DFT results

## Cs2TiSe3 (space group C2/m)
r²SCAN+rVV10 results
conduction-band effective mass along b: 1.7 mₑ

## BaLuSi4N7 (space group P63mc)
r²SCAN shifted to the HSE06 gap results
refractive index in the long-wavelength limit: 2.16
clamped-ion dielectric permittivity ε(∞): 4.67
optical constant n at 589 nm: 2.21
Δn(λ → ∞): 0.009
birefringence at a wavelength of 589 nm: 0.012
Abbe number: 35